* CuIn2AsS2 in Cm, monoclinic: r2SCAN+rVV10 volume 23.3 Å^3/atom
* AlCr4S8 in F-43m, cubic: r²SCAN attenuation length at a wavelength of 30.4 nm from time-dependent DFT 124.2 nm, attenuation length at a wavelength of 58.4 nm from time-dependent DFT 11.9 nm, 30.4 nm reflectivity calculated with time-dependent DFT 0.18 %, 58.4 nm reflectivity calculated with time-dependent DFT 18.1 %, optical penetration depth at 30.4 nm divided by that at 58.4 nm 10.4
* GeSb3Se6 in R3, rhombohedral: r2SCAN, from the optical spectrum intraband plasma frequency 1.60 eV
* HoFe2Si2 in I4/mmm, tetragonal: r²SCAN electron mean free path–resistivity product λρ_0 20.9 10⁻¹⁶ Ω m², minimum ρλ over the transport axes 15.5 10⁻¹⁶ Ω m², ρλ figure of merit along the least favorable axis 25.4 10⁻¹⁶ Ω m², current spin polarization P (majority minus minority) 85 %
* Sr4Zn3Ge in Pmm2, orthorhombic: r²SCAN spectral bandwidth of optical hyperbolicity 0.00 eV, chroma C* 4, L* colour parameter 73.5, colour coordinate a* 4, b* value 2, lowest plasma energy Ep over electric-field directions 1.27 eV
* Mn2FeSn3 in Cmmm, orthorhombic: r²SCAN bulk modulus K 74 GPa
* TiTa3B4 in Pmm2, orthorhombic: r2SCAN, from the Fermi surface ⟨ωp⟩ 3.97 eV
* Ca3Ni3Al in Cmcm: r²SCAN heat of formation -0.23 eV atom⁻¹
* Ag2ZnSiS4 in I-4, tetragonal, temperature: 300: r²SCAN r2SCAN-BTE phonon thermal conductivity at room temperature, maximised over all directions 0.79 W/m-K, Tr(κL)/3 of the isotopically pure material at room temperature (BTE, r2SCAN functional) 0.73 W/m-K, four-phonon scattering fraction for heat-carrying modes at room temperature from the Boltzmann transport equation with r2SCAN 32.6 %, phonon MFP at 50% of cumulative κL at room temperature from the Boltzmann transport equation with r2SCAN 9.3 nm, a-axis lattice thermal conductivity at room temperature (r2SCAN, phonon BTE) 0.79 W/m-K, b-axis lattice thermal conductivity at room temperature from the Boltzmann transport equation with r2SCAN 0.79 W/m-K
* YZr2N3 in Immm, orthorhombic: r²SCAN heat of formation -1.93 eV atom⁻¹
* AgAlSeS in Cc, monoclinic, (110) slab: r2SCAN+rVV10 surface energy σ 0.58 J/m2
* Ni3Bi2Se2 in C2/m, monoclinic: r2SCAN+rVV10, from the optical spectrum intraband plasma frequency 3.66 eV
* TiRuSi in Pnma, orthorhombic: r2SCAN+rVV10 elastic shear modulus 85 GPa, modulus of elasticity 223 GPa
* CuMnBr4 in I-4, wavelength: 270: HSE06 with independent particles, at long wavelengths static refractive index (HSE06, independent-particle approximation) 1.93, long-wavelength birefringence in the independent-particle approximation with HSE06 bands 0.153
* Ti5FeSb2 in I4/mcm, tetragonal: r2SCAN, for the best-conducting or the mean polarisation (remark: above a zero of ε1 at 2.36 eV that is too damped to count) first plasmon energy Ep (best-conducting or mean polarisation) 18.64 eV
* CsPO2F2 in Pnma: r²SCAN magnetic moment 0.00 μ_B/atom